fourth transition state in the aqueous cleavage of the Si-O bond of Si(OH)3-OSn(OH)3 (a cluster model of a silicate of Sn) by HF2⁻, 3 further explicit waters, etchant at 1 mol/L, associative path; at this point: Si-O breaks and H transfer | ωB97M-V/SMD//B3LYP-D4 | Wiberg bond order between the central Si and the leaving O 0.18 | IAO atomic charge at the Si centre 1.94 e | IAO partial charge of the leaving oxygen atom -0.89 e
amorphous InGaZnO4 generated with a cooling rate of 270 K/ps, O atom (bonded to 1 In, 1 Ga and 1 Zn at 1.89 to 2.05 Å), defect-free quenched configuration #4 | LAK on r2SCAN geometries (remark: such values missed their lab check; a learned potential made the glass) | electric quadrupole coupling constant C_Q of the O-17 nucleus -3.97 MHz
amorphous SiO2 with 4.1 OH per nm², reaction [C7H17NO2Si]H* + Ru(EtCp)2 → [C7H17NO2Si]Ru(EtCp)* + EtCpH (Ru(EtCp)2 = bis(ethylcyclopentadienyl)ruthenium) at a full inhibitor layer of (3-aminopropyl)triethoxysilane (bound by APTES + H* → SiC7H18NO2* + C2H6O; 1.4 per nm²), 1.45 nm² cell, gas at 10 Pa | transition-state theory on rev-vdW-DF2//r2SCAN+rVV10 (remark: not checked against measurements; an unconfirmed saddle; one patch of a glass that a learned potential made; the separated products may be too high; the slab has a lower form; with estimated vibrations) | log10 of the net rate per site in s⁻¹ at 150 °C, ignoring competing reactions -27.4 | log10 of the net rate per site in s⁻¹ at 250 °C, ignoring competing reactions -21.9 | log10 of the net rate per site in s⁻¹ at 350 °C, ignoring competing reactions -18.2
neutral Hf atom interacting with a neutral Re atom in vacuum, lowest electronic state found, classical scattering, repulsive part of the potential, vs. center-of-mass energy | scalar-relativistic r2SCAN (remark: not checked against measurements) | momentum transfer cross-section σmt at a collision energy of 100 eV 4.92 Å² | momentum transfer cross-section σmt at a collision energy of 300 eV 3.40 Å² | momentum transfer cross-section σmt at a collision energy of 1000 eV 2.10 Å² | momentum transfer cross-section σmt at a collision energy of 3000 eV 1.25 Å²